B3LYP-D4/C-PCM with 12 explicit outer waters gives aqueous [CdF4(H2O)2]²⁻ (octahedral, singlet) a mean bond length from Cd to F of 2.260 Å, a mean bond length from Cd to water of 2.398 Å, a number of hydrogen bonds donated to the outer waters of 4 and a number of hydrogen bonds accepted from the outer waters of 11.